Computed values

FeIr3Ga2 in P4/mmm
functional: DFT (r2SCAN)
remark: doubtful: it includes the strain energy of another functional's geometry
formation energy per atom: -0.37 eV per atom

MgLaCu2Sb2 in No. 164
functional: WC
formation energy per atom: -0.46 eV per atom

Ca2C in Fm-3m
functional: DFT (PBEsol)
formation energy per atom: 0.30 eV per atom

LaMnSb2 in No. 129
functional: DFT (PBEsol)
formation energy per atom: -0.62 eV per atom

ZrNbMo2Si2 in No. 31
functional: PET-MAD-S 1.6 (machine-learned potential)
formation energy per atom: -0.67 eV per atom

RbAuS2 in No. 63
functional: MACE-MPA-0 (machine-learned potential)
remark: doubtful: it relaxed to a cell whose proportions differ from the given one's by over 8%
formation energy per atom: -0.57 eV per atom

CdHg3S4 in P-43m
functional: rSCAN
remark: doubtful: it includes the strain energy of another functional's geometry
formation energy per atom: -0.40 eV per atom

Ir2PtMn in No. 47
functional: DFT (PBEsol)
formation energy per atom: -0.06 eV per atom

Cd3Al2O6 in R3m
functional: MACE-MPA-0 (machine-learned potential)
formation energy per atom: -1.87 eV per atom

Gd4SnPTe2 in No. 74, C2/m chemical order, 46% hetero-pairs
functional: hybrid DFT (HSE06)
remark: doubtful: it includes the strain energy of another functional's geometry
formation energy per atom: -1.44 eV per atom

HfW3C2N2 in No. 166
functional: PET-OMat-S (machine-learned potential)
formation energy per atom: -0.16 eV per atom

Zr3TiO8 in No. 215
functional: r2SCAN-L
formation energy per atom: -3.53 eV per atom

K2Li2HfSe4 in No. 12
functional: DFT (r2SCAN)
formation energy per atom: -1.53 eV per atom

PdNiGe in No. 129
functional: SevenNet-l3i5 (machine-learned potential)
formation energy per atom: -0.47 eV per atom

MgPd4Zn3 in P4/mmm
functional: DFT (PBEsol)
formation energy per atom: -0.62 eV per atom

CuGeF6 in No. 147
functional: DFT (PBEsol)
remark: doubtful
formation energy per atom: -1.91 eV per atom